formula; system; method; remark; result
a-SiO2 with an OH site density of 4.1 sites/nm²; "reaction O-H* + Ru(chd)(CO)3 → O-Ru(CO)3(chd·H)* (Ru(chd)(CO)3 = tricarbonyl(1,3-cyclohexadiene)ruthenium) at a full inhibitor layer of bis(dimethylamino)dimethylsilane (bound by SiMe2(NMe2)2 + H* → SiC4H12N* + C2H7N; 2.1 per nm²), less one molecule per cell,, 1.45 nm² of surface per supercell"; r2SCAN+rVV10; "an unconfirmed saddle; one patch of a glass that a learned potential made; the reference layer relaxed to a lower form; the slab has a lower form"; "Bader charge of the reacting O atom at the transition state -1.43 e; Bader charge of the reacting H atom at the transition state 0.48 e; Bader charge of the reacting Ru atom at the transition state 0.94 e; Bader charge of the reacting C atom at the transition state -0.17 e"
bare (0001) surface of α-Al2O3; ligand transfer O* + CF4 → O-CF3* + F*, which hands F to a top Al atom (originally bonded to 3 O), periodic surface cell, 1.37 nm² in area; r2SCAN+rVV10; -; "Bader charge of the reacting O atom at the transition state -1.62 e; Bader charge of the reacting Al atom at the transition state 2.59 e; Bader charge of the reacting C atom at the transition state 2.62 e; Bader charge of the reacting F atom at the transition state -0.86 e"